Simulation summary

DFT-r2SCAN run on amorphous SiO2/largely crystalline HfO2 with an oxide layer of Al (remark: a learned potential made the glass) finished: thickness increment Δt = 1.958 Å, energy per cation relative to the crystalline oxide = 0.407 eV
DFT-r2SCAN run on a-SiO₂/largely crystalline HfO₂ stack with a dipole layer of PoO_x, 3.6×10¹⁴ cations cm⁻² (remark: a learned potential made the glass; this method failed its lab check) finished: thickness increment Δt = 1.597 Å, energy per cation relative to the crystalline oxide = -0.009 eV
DFT-r2SCAN run on a-SiO₂/largely crystalline HfO₂ with a mixed PO_x–PoO_x layer (75% P, 25% Po) (remark: a learned potential made the glass) finished: thickness increment Δt = 3.725 Å, energy per cation relative to the crystalline oxide = -0.632 eV